First-principles data

S substituting for one Si atom at a depth of 1.9 Å in Co/Si-terminated CoSi2(110) by rev-vdW-DF2 → height of S above the clean surface's top atoms -1.88 Å, displacement of S from the lattice site 0.03 Å, distance from S to the nearest Co 2.15 Å, Bader charge of S -0.51 e, largest displacement of a host atom 0.22 Å